With rev-vdW-DF2, we obtain for Mg2RhAl2In (C2/m) a heat of formation of -0.29 eV atom⁻¹.